crystal	symmetry	case	method	remark	result
rutile GeO2	-	W replacing Ge	r2SCAN	this charge state isn't settled	Bader charge of the W atom (defect charge +2) 3.23 e; Bader charge of the W atom (defect charge +1) 2.89 e; Bader charge of the W atom (defect charge 0) 2.51 e
Si vacancy with added 3 H near the interface of SiO2 on the polar faces of 4H-SiC	-	distance from interface 1 0.7 Å, within 4H-SiC, (0001) Si-face in contact with SiO2	HISS	one site in one model; a metastable level in HSE06; the passivant doesn't stay bonded at the defect; the defect moves or rebonds away from this site; includes a wider rearrangement of the stack; its rebonding leaves an atom further out short of a bond; its depth differs with its charge; the same calculation in HSE06 missed its lab check	transition level above valence band of 4H-SiC (+4/+3) 1.53 eV
α-GaN	-	interstitial F atom adjacent to Cd replacing Ga, charge -1, spin 1/2, about C1 symmetry, nucleus: F with 3 Ga at 1.99 to 2.17 Å, 1 N at 2.24 Å and 1 Cd at 2.37 Å, part of the defect, 2.24 Å from the atom with the most spin	HSE06	in a test radical the isotropic part was over 25% off the all-electron value	principal ¹⁹F hyperfine value (smallest in size) 2.41 MHz; principal ¹⁹F hyperfine value (middle in size) 4.45 MHz; principal ¹⁹F hyperfine value (largest in size) 289 MHz; core-polarization part of the isotropic ¹⁹F hyperfine coupling -62.6 MHz
wurtzite-type AlN with calcium substituted on 16.7% and silicon on 16.7% of the cation sites	-	(0001) film with εxx = εyy = 0% in the film plane, one Al32Ca8Si8N48 SQS supercell, all dipoles reversed together via the layered hexagonal structure	HSE06 on r2SCAN+rVV10 geometries	-	theoretical band gap (at the transition state) 3.7 eV
(110) face of GaSb with no preadsorbed species	-	etch step NF3(g) → F (on 1 Ga) + NF2 (on 1 Sb) (NF3 breaking its N-F bond), cell area 1.58 nm²	RPBE//r2SCAN+rVV10	not checked against measurements	adsorption energy before reaction (negative if bound) 0.14 eV; reaction energy (from the separated reactants to the product) -1.59 eV
decomposition of surface-bound Al(CH3)2Cl to surface-bound Al(CH3)2 and Cl on Al-terminated RuAl(100) bearing an Cl precoverage of 5.6 per nm²	-	supercell area of 1.07 nm²	optB88-vdW//rev-vdW-DF2	the same calculation in rev-vdW-DF2 missed its lab check on clean surfaces' barriers; the search may have missed a lower arrangement of the layer; only an estimate, as no saddle converged	activation barrier from the adsorbed reactant 1.04 eV; energy of the transition state less that on the clean surface, both relative to the gas 0.59 eV
BP (F-43m) with Se on 1.56% of the P sites (6.7×10²⁰ cm⁻³)	-	periodic array of neutral dopants, at the undoped r2SCAN lattice, no spin-orbit coupling	HSE06 on r2SCAN geometries	not checked against measurements	dopant scattering potential for electrons (rms matrix element times cell volume, between states 0.69 Å⁻¹ apart and 0.04 eV from the band edge) 6 eV Å³
interstitial oxygen near the HfO2/Ge(001) heterointerface	-	0.5 Å into the Ge from interface 1, the upper (001) face of Ge against HfO2, bonded to 2 Ge at charge +2, bonded to 1 Ge + 1 Hf at charge -2	HSE06	one site in one model; one charge is only metastable; includes a wider rearrangement of the stack; not converged with the cell's size; this method missed its lab check	transition level above valence band of amorphous HfO2 (+1/0) 1.85 eV; transition level below conduction band of amorphous HfO2 (+1/0) 3.70 eV
amorphous In2O3	-	mean spectrum of 8 random O atoms, defect-free, quenched sample 5, 1 eV broadening, energy scale calibrated to ZnO's measured peak	LAK with a full core hole on r2SCAN geometries	such values missed their lab check; a learned potential made the glass	onset of the O K-edge absorption (where the cross-section reaches 0.25 Mb) 531.37 eV; centroid of the O K-edge absorption (over 528 to 548 eV) 538.17 eV; peak energy of the O K-edge absorption (1st of 2 peaks) 533.3 eV; peak energy of the O K-edge absorption (2nd of 2 peaks) 537.6 eV
hydroxylated α-cristobalite SiO2(101) (single silanols, 4.9 OH/nm²)	-	C atom (in C8H23N4Ta; bonded to 2 H and N) of the adsorbed product of the step O-Ta(NMe2)4* + H → O-Ta(NMe2)3(NMeCH2)* + H2 (earlier: Ta(NMe2)5 binds at O-H and loses NMe2 as HNMe2), θ = 0.61 nm⁻²	HSE06 ΔSCF on r2SCAN+rVV10 geometries	not checked against measurements; the product may have lower forms	core-level C 1s binding-energy shift (relative to C bonded to 3 H and N in gaseous Ta(NMe2)5) -0.80 eV
cubic CdTe	-	Cr replacing Cd	r2SCAN+rVV10 with HSE06 band edges	this method missed its lab check on levels	zero phonon line (electron capture at charge +1) 1.18 eV; relaxation energy (electron capture at charge +1) 0.18 eV; mean phonon energy (electron capture at charge +1) 15 meV; lower bound on the Huang Rhys factor (electron capture at charge +1) 12.3; classical barrier to nonradiative capture (electron capture at charge +1) 1.41 eV; emission width at 300 K (electron capture at charge +1) 0.23 eV
uncovered Al(111) surface	-	etch step CH3Cl(g) → CH3 (on 1 Al) + Cl (on 1 Al) (CH3Cl breaking its C-Cl bond), 1.10 nm² supercell	r2SCAN+rVV10	not checked against measurements	activation barrier (from the adsorbed state) 0.64 eV; transition-state energy (relative to the separated reactants) 0.38 eV; reverse barrier 2.12 eV; overall barrier (largest rise from any state to a later one) 0.64 eV
amorphous gallium zinc oxide with an atomic Ga:Zn ratio of 1:1	-	Zn atom (bonded to 4 O; 2.98 Å from the defect) at interstitial H (charge -1; as a hydroxyl; nearest metals Zn at 2.4 Å, Zn at 2.5 Å, Ga at 2.6 Å, Zn at 2.7 Å and Ga at 2.9 Å)	r2SCAN	not checked against measurements; a learned potential made the glass; metals trap two of the electrons; without the cell's charged background, about 0.2 eV higher per unit of positive charge; with the core hole its sign may differ	initial-state Zn 1s binding-energy shift (relative to its element's mean in the defect-free film) 0.07 eV; initial-state Zn 1s binding-energy shift (relative to the same atom without the defect) -0.01 eV
wurtzite AlN	P6_3mc	K replacing Al, charge -1, spin 1/2, about Cs symmetry, nucleus: Al with 4 N at 1.86 to 1.89 Å, 1.88 Å from the atom with the most spin, mean of 2 alike	PBEsol on HSE06 geometries	the isotropic part lacks core polarization	isotropic ²⁷Al hyperfine coupling a -19.5 MHz; axial ²⁷Al hyperfine coupling b (A∥ = a + 2b) 0.55 MHz
bare (010)-oriented β-Ga2O3 surface	-	surface O atom (bonded to 2 Ga, and to Hf of the adsorbate; 0.5 Å above the adsorbate-free surface's top heavy atom) beside intact adsorbed HfCl4, θ = 0.73 nm⁻²	HSE06 ΔSCF on r2SCAN+rVV10 geometries	its lab check passed, but had no case like this; the surface is metastable, as it has a lower form; at best metastable, as a reacted form is lower; a bond of the surface opens	core-level O 1s binding energy (from the vacuum level of the adsorbate-free surface, calibrated to one measured line) 537.26 eV; core-level O 1s binding-energy shift (relative to the substrate's own line) 0.97 eV
reaction Mo((CH3)3CN)2(NH2)* → Mo((CH3)3CN)(NH2)* + (CH3)3CN* on Mo/N-terminated β-Mo2N(001)	-	-	harmonic transition-state theory on r2SCAN+rVV10//rev-vdW-DF2	the same calculation in rev-vdW-DF2 missed its lab check on barriers; the program warned about an electronic state; only an estimate, as no saddle converged	log10 of the forward rate constant in s⁻¹ (200 °C) 4.2; log10 of the forward rate constant in s⁻¹ (300 °C) 5.8; log10 of the forward rate constant in s⁻¹ (400 °C) 6.9; log10 of the backward rate constant in s⁻¹ (300 °C, per site at unit coverages) 4.6
gaseous Co(C2Me2)(CO)2(NO)	-	name: (2-butyne)dicarbonyl(nitrosyl)cobalt	G0W0@ωB97X-D3(BJ)//ωB97X-D3(BJ)	not checked against measurements; spin-contaminated	binding energy of occupied level 25 (counted from the highest, with levels of like energy grouped) 16.7 eV; binding energy of occupied level 26 (counted from the highest, with levels of like energy grouped) 16.8 eV; binding energy of occupied level 27 (counted from the highest, with levels of like energy grouped) 18.9 eV; binding energy of occupied level 28 (counted from the highest, with levels of like energy grouped) 19.1 eV; binding energy of occupied level 29 (counted from the highest, with levels of like energy grouped) 20.2 eV; binding energy of occupied level 30 (counted from the highest, with levels of like energy grouped) 21.8 eV
interstitial Cu inside the layer in free-standing monolayer 2H-MoSe2	-	-	rev-vdW-DF2	the same atoms are lower as another defect; not checked against measurements	binding energy of the free neutral atom to the sheet (positive if bound) -1.21 eV
Pb-doped SiGe (F-43m, 3.7×10²⁰ cm⁻³, 1.56% of Si sites substituted)	-	ordered alloy supercell, periodic charge-neutral doping, pristine r2SCAN lattice constants, SOC not included	LAK on r2SCAN geometries	not checked against measurements	dopant scattering potential for electrons (rms matrix element times cell volume, between states 0.57 Å⁻¹ apart and 0.04 eV from the band edge) 44 eV Å³
hydrogen on the oxygen site in an amorphous HfO2/amorphous SiO2 stack between TiN(001) electrodes with 1.7 excess oxygen atoms per nm²	-	2.1 Å from the electrode's outer plane at interface 2 (with the amorphous SiO2), at a site bonded to 1 Si + 1 Ti, 8.6×10¹³ per cm²	r2SCAN	one site in one model; only its sign was checked against measurements	shift of the electron barrier (positive if the effective work function rises) -0.15 eV
A-type La2O3	-	Cu replacing La, total magnetization (μB): 1 for q = -1, 0 for q = -2	HISS	it has rearranged away from the named sites; one vibration describes it poorly; such barriers missed their lab check, and real ones can be far lower	classical capture barrier from the configuration-coordinate curves (electron capture at charge -1) 0.09 eV; Marcus capture barrier (electron capture at charge -1) 0.10 eV
β-Si3N4(0001) with 6.0 NH2 and 6.0 NH per nm²	-	etch step (*N)2(*NH)Si(NH2) + HF(g) + H2O(g) → (*N)2SiF(NH2)···*NH2 + H2O(g) (HF adding across the Si-N back bond (to *NH), with H2O as the proton's relay), 1.50 nm² cell	transition-state theory on ωB97M-V//r2SCAN+rVV10 with a CCSD(T) cluster correction	r2SCAN+rVV10 missed its lab check on barriers; a lower path may exist; the products lie above the transition state; this method's largest rise lies between other states	log10 of the rate constant of crossing the barrier in s⁻¹ (from the adsorbed state, 25 °C) -13.5; log10 of the rate constant of crossing the barrier in s⁻¹ (from the adsorbed state, 250 °C) -2.5; log10 of the rate constant of crossing the barrier in s⁻¹ (from the adsorbed state, 600 °C) 3.3
amorphous-phase As2Se3	-	reaction Se-Se + H2 → Se-H + H-Se of one molecule with one Se-Se bond, one selected 2.37 Å bond with a low TS, the attacked Se bonded to 1 Se and 1 As, the leaving Se bonded to 1 Se and 1 As at 86° to the bond	r2SCAN+rVV10	not checked against measurements; a learned potential made the glass	energy of the molecule beside the bond before it reacts (relative to the free gas and the empty glass) 0.05 eV
4H-SiC	-	interstitial F atom adjacent to P replacing Si, 4H polytype, charge state 0, point group Cs	RPBE at r2SCAN's lattice	further local modes may be missing	mean distance from P to 4 C neighbours (for the defect's P) 1.837 Å; mean distance from F to 3 Si neighbours (for the defect's F) 1.886 Å
HfZrO4	Pc	Sr on Hf's site next to a vacancy of O, polar orthorhombic phase, Hf and Zr in alternate (001) planes, charge 0, on the O site with 2 Hf at 2.04 to 2.13 Å and 1 Zr at 2.17 Å	r2SCAN	such values missed their lab check	initial-state O 1s binding-energy shift from the perfect crystal (one atom 3.7 Å from the defect's centre) 0.05 eV; initial-state O 1s binding-energy shift from the perfect crystal (one atom 4.8 Å from the defect's centre) 0.32 eV
amorphous Ta2O5 with 4.7 OH per nm²	-	O atom (in C3H7AlO; bonded to C and Al) of the adsorbed product of the step O-H* + O-AlMe(OiPr)* → (O)2Al(OiPr)* + CH4 (earlier: AlMe2(OiPr) monomer binds at O-H and loses Me as CH4), coverage 0.79 per nm²	HSE06 ΔSCF on r2SCAN+rVV10 geometries	not checked against measurements; one small patch, and a learned potential made the glass; the surface is metastable, as it has a lower form; the product may have lower forms	core-level O 1s binding-energy shift (relative to O bonded to C and Al in gaseous AlMe2(OiPr)) -0.64 eV
aqueous cleavage of the B-O bond of BF2-OSi(OH)3 (a cluster model of borosilicate glass) by F⁻ with NH4⁺	-	extra explicit H2O: 3, etchant: 1 mol/L, preassociated, mechanism: associative	r2SCAN-D4/SMD//B3LYP-D4	this method missed its lab check	Gibbs energy barrier at 25 °C (largest rise from the reactants or any minimum reached first, even off the path) 99.1 kJ/mol; log10 of the Eyring rate per bond in s⁻¹ (25 °C, 1 mol/L of preassociated etchant) -4.6
a-InGaZnO (In:Ga:Zn = 3:2:1)	-	In atom (bonded to 5 O; to 6 O without the defect; 2.69 Å from the defect) at an O vacancy holding two H (charge +2; as one H on metal and a hydroxyl; the missing O was bonded to 2 In, 1 Ga and 1 Zn; nearest metals Zn at 1.8 Å, Ga at 1.9 Å, In at 2.8 Å, In at 2.8 Å and In at 3.2 Å)	r2SCAN	not checked against measurements; a learned potential made the glass; without the cell's charged background, about 0.2 eV higher per unit of positive charge; with the core hole its sign may differ	initial-state In 1s binding-energy shift (relative to its element's mean in the defect-free film) 0.55 eV; initial-state In 1s binding-energy shift (relative to the same atom without the defect) 0.24 eV
amorphous indium gallium oxide with an atomic In:Ga ratio of 1:2	-	O atom (bonded to 1 In and 2 Ga; 2.86 Å from the defect) at an O vacancy holding one H (charge +1; as H on metal; the missing O was bonded to 1 In and 2 Ga; nearest metals Ga at 1.9 Å, In at 2.2 Å, Ga at 2.3 Å, Ga at 3.1 Å and Ga at 3.7 Å)	HSE06 on r2SCAN geometries	such values missed their lab check; a learned potential made the glass	quadrupole coupling C_Q of ¹⁷O 5.04 MHz
a-InGaZnO (In:Ga:Zn = 1:2:1)	-	metal with a share of the trapped electrons at interstitial H (charge -1; with two electrons trapped on metals)	HSE06 on r2SCAN geometries	such values missed their lab check, which had only other elements; a learned potential made the glass; some sites may ionize in a larger cell; most sites include a lasting rearrangement of the glass; most sites are probably less stable than at charge +1	size of the quadrupole coupling C_Q of ¹¹⁵In (mean over the 4 sites where it's bonded to 5 O) 346 MHz
C	Fd-3m	Mg on C's site next to interstitial H, charge 0, spin 1/2, about Cs symmetry, nucleus: C with 4 C at 1.50 to 1.55 Å, 2.33 Å from the atom with the most spin, mean of 2 alike	r2SCAN on HSE06 geometries	in a test radical the isotropic part was over 25% off the all-electron value	isotropic ¹³C hyperfine coupling a 14.6 MHz; axial ¹³C hyperfine coupling b (A∥ = a + 2b) 2.82 MHz
bare alpha-Al2O3 (0001)	-	O atom (bonded to C, and to Al of the surface) of intact adsorbed HCHO, θ = 0.73 nm⁻²	PBEsol ΔSCF on r2SCAN+rVV10 geometries	not checked against measurements	core-level O 1s binding-energy shift (relative to O bonded to C in gaseous HCHO) -3.33 eV